Computed values

When Mg2BiAsP2 (space group P1) is calculated with HSE, the mean Bi–neighbor distance (2 nearest neighbors) is 2.700 Å.